Simulation summary

Al1 N2 Sc1 (P4/nmm, No. 129) | M06-SX | calculated minimum direct band gap 1.604 eV
K1 Na2 P1 (Fm-3m, No. 225) | PBEsol+D3(BJ) | calculated minimum direct band gap 1.345 eV
At4 Cd1 Zn1 (P222_1, No. 17), [010]–[001] shear strain: +3.6% | HSEsol | calculated minimum direct band gap 2.555 eV
Ca1 F6 Ni1 (R-3, No. 148) | HSE06 | calculated minimum direct band gap 4.404 eV
Al2 Ga1 N1 P2 (Imm2, No. 44), under 4.5 GPa pressure | HSE06 | calculated minimum direct band gap 1.336 eV
Ba2AuBi (Fm-3m), on the lattice of Ba2AuSb | HSE06 | calculated minimum direct band gap 1.163 eV
SrGeF6 (Fm-3m) | HSE06 | calculated minimum direct band gap 8.678 eV | modulus of rigidity (Hill average) 20.77 GPa | Young's modulus E in the Hill approximation 55.07 GPa | elastic modulus C11 135.8 GPa | elastic modulus C12 11.16 GPa | elastic modulus C44 7.76 GPa
wurtzite BeTe, +1.5% isotropic strain within the (11-20) plane | evGW0@r2SCAN | calculated minimum direct band gap 3.988 eV; vs measured: unstrained BeTe (zinc blende, F-43m): smallest direct gap 4.1 eV (300 K, optical reflection)